Within DFT (PBEsol), tetragonal Ge2Mn2Mo2TaV in P-4m2, no. 115 (SL with (m, n) = (2, 2)) is found to have a heat of formation of -0.08 eV atom⁻¹.
Within vdW-DF2, orthorhombic CuLiO2Sr in Imma, no. 74 (SL with (m, n) = (1, 1)) is found to have a heat of formation of -2.09 eV atom⁻¹.
Within HSE06 hybrid DFT, CdHgC2N4 in R-3m (1 + 1 superlattice) is found to have a heat of formation of 0.32 eV atom⁻¹.
rhombohedral Al3CoNi2PtRu in R3m, no. 160 (SL with (m, n) = (2, 2)) was studied in vdW-DF-cx (remark: doubtful: it includes the strain energy of another functional's geometry), where its heat of formation equals -0.52 eV atom⁻¹.
orthorhombic Nb2Ti in Cmcm, no. 63 was studied in r²SCAN+SOC (remark: doubtful: it includes the strain energy of another functional's geometry), where its heat of formation equals 0.05 eV atom⁻¹.
tetragonal Fe2GePdPtSi in P4mm, no. 99 (SL with (m, n) = (2, 2)) was studied in rSCAN (remark: doubtful: it includes the strain energy of another functional's geometry), where its heat of formation equals -0.26 eV atom⁻¹.
rhombohedral Cu2GaInO4 in R-3m, no. 166 (SL with (m, n) = (2, 2)) was studied in HSE06 hybrid DFT, where its heat of formation equals -1.27 eV atom⁻¹.
tetragonal ditungsten boride in I4/mcm, no. 140 was studied in PET-OMAD-S (machine-learned potential), where its heat of formation equals -0.30 eV atom⁻¹. Experiment gives W2B (I4/mcm) a formation enthalpy of -87 kJ/mol (single crystal).